- hexagonal KAs4O6Br in #191: rev-vdW-DF2 density 3.94 g/cm³, energy above competing phases -30 meV/atom
- ZrI2 in Pnma: vdW-DF3-opt2 density 6.05 g/cm³
- hexagonal BaLaO(BO3) in #187: r²SCAN density 5.27 g/cm³, energy above competing phases -7 meV/atom, cohesive energy 6.63 eV/atom
- rhombohedral BaHf4Se8 in #166: r²SCAN density 6.37 g/cm³, energy above competing phases -9 meV/atom, cohesive energy 5.34 eV/atom, states at Fermi level 0.33 per eV per atom
- tetragonal PtCuBe2 in #123: r²SCAN+rVV10 density 10.98 g/cm³, energy above competing phases 65 meV/atom, cohesive energy 4.92 eV/atom, states at Fermi level 0.23 per eV per atom
- Ca2MgGa2N4 in Cm: r²SCAN density 4.11 g/cm³, cohesive energy 4.23 eV/atom
- rhombohedral Na3TlF6 in #146: r²SCAN density 4.50 g/cm³, energy above competing phases 3 meV/atom, cohesive energy 3.67 eV/atom
- orthorhombic Li2BeCl4 in #31: r²SCAN density 1.81 g/cm³, energy above competing phases 7 meV/atom
- orthorhombic BaSbO2Cl in #63: r²SCAN+rVV10 density 5.27 g/cm³, energy above competing phases -58 meV/atom, cohesive energy 4.80 eV/atom
- Ba2NiTiO5 in P4/mmm: r²SCAN+rVV10 density 6.37 g/cm³, energy above competing phases 46 meV/atom, cohesive energy 6.00 eV/atom
- wurtzite CuH: r²SCAN density 6.78 g/cm³, energy above competing phases 116 meV/atom; vs measured: density 6.41 g/cm³ (wurtzite)
- monoclinic CaMgZr2N4 in #10: r²SCAN density 5.04 g/cm³, energy above competing phases 42 meV/atom, cohesive energy 5.94 eV/atom
- rhombohedral CdUO4 in #166: r²SCAN density 9.12 g/cm³, energy above competing phases 17 meV/atom, cohesive energy 5.62 eV/atom
- LiAuSn in Pnma: r²SCAN density 8.86 g/cm³, energy above competing phases 82 meV/atom, cohesive energy 3.10 eV/atom, states at Fermi level 0.16 per eV per atom
- LiMgPdSb in F-43m: r²SCAN density 6.06 g/cm³, cohesive energy 2.97 eV/atom, states at Fermi level 0.305 per eV per atom
- trigonal K2Ta2WO9 in #157: r²SCAN density 6.85 g/cm³, energy above competing phases 21 meV/atom, cohesive energy 6.41 eV/atom